Simulation summary

tetragonal Ca2La2Sb2O [I4/mmm]; r2SCAN+rVV10; shear modulus G: 33 GPa; elastic modulus (E): 83 GPa
nitronium nitrate (N2O5); r2SCAN+rVV10; shear modulus G: 11 GPa; elastic modulus (E): 30 GPa